DFT results

Formula	System	Method	Remark	W 4f7/2 core-level binding energy relative to EF (calibrated against one experimental peak) [eV]	W 4f7/2 CLS relative to the substrate component [eV]	W 4f7/2 initial-state shift vs. the substrate line [eV]	Core-hole screening contribution to the W 4f7/2 BE shift relative to the substrate signal [eV]
clean W(110)	surface W atom (bonded to 10 W, and to C of the adsorbate; level with the adsorbate-free surface's top heavy atom; one of 2 alike) beside reacted AlMe3 (split into CH3Al (on W) and 2 × CH3 (on W)), coverage 0.88 per nm²	r2SCAN ΔSCF on r2SCAN+rVV10 geometries	its lab check passed, but had no case like this; other products may be lower	31.21	-0.18	-0.08	-0.10